{"compound": "non-crystalline In–Ga–Zn oxide with [In]:[Ga]:[Zn] = 2:1:2", "system": "In atom (with a share of the trapped electrons; neighbours O at 2.18 and 2.19 Å; nearest metal Zn at 3.06 Å; 3.56 Å from the defect) at interstitial H (charge -1; as a hydroxyl; nearest metals Zn at 2.4 Å, In at 2.5 Å, Zn at 2.6 Å, Zn at 3.0 Å and In at 3.0 Å)", "method": "DFT-r2SCAN", "remark": "such values missed their lab check, which had only other elements; a learned potential made the glass; it may ionize in a larger cell; metals trap two of the electrons, and in HSE06 such forms are almost never as stable as charge +1; includes a lasting rearrangement of the glass", "¹¹⁵In quadrupolar coupling constant C_Q [MHz]": 346, "electric-field-gradient (EFG) asymmetry η": 0.44}
{"compound": "amorphous Si₄₀C₄₄H₆₀ (SiC:H, [H] = 42 at.%)", "system": "one CH4 molecule, at one cell's bottleneck, in a ring of 9 Si and 9 C atoms, centred 1.29 Å from the nearest atom of the undisturbed glass, closest contact H to H 1.69 Å, at the transition state", "method": "r2SCAN+rVV10", "remark": "the glass is a bond-switching model", "13th highest harmonic eigenfrequency of the guest with the glass immobilised [cm^-1]": 370, "14th highest harmonic eigenfrequency of the guest with the glass immobilised [cm^-1]": 290}